Compound; Space group; System; Method; Result
orthorhombic Cr3Ir13; Amm2; -; LDA; "N(E) within ~0.4 eV of E_F 1.031 states/eV per atom; largest local magnetic moment (spin contribution) 0.001 μB; electron spin polarization in an energy window around E_F 4.48 %"
orthorhombic CuCoSnSe4; Imma; same cell size and shape as CuCoSnS4; GGA-PBEsol; "N(E) within ~0.4 eV of E_F 0.304 states/eV per atom; arithmetic mean of the Voigt and Reuss shear moduli 30.10 GPa; Young's modulus (Voigt–Reuss–Hill average) 85.15 GPa; Poisson's ratio (Hill) 0.414; longitudinal wave velocity of the polycrystalline aggregate 5.195 km/s; v_t (polycrystal) 1.988 km/s"
orthorhombic Y4SiPTe2; Imma; -; LDA; N(E) within ~0.4 eV of E_F 0.259 states/eV per atom
trigonal Ti3TaSe8; P-3m1; -; rev-vdW-DF2; N(E) within ~0.4 eV of E_F 0.429 states/eV per atom
orthorhombic BaPdSn2; Pnma; -; AM05; N(E) within ~0.4 eV of E_F 0.436 states/eV per atom
orthorhombic Cd2SnGeSb4; Ama2; -; GGA-PBEsol; N(E) within ~0.4 eV of E_F 0.255 states/eV per atom
tetragonal TiCr2Ag9; P4/mmm; -; LDA; "N(E) within ~0.4 eV of E_F 0.603 states/eV per atom; electron spin polarization in an energy window around E_F 20.16 %; largest local magnetic moment (spin contribution) 3.974 μB"
monoclinic Pt3AgAu; Cm; Cm atomic arrangement; N12; N(E) within ~0.4 eV of E_F 0.903 states/eV per atom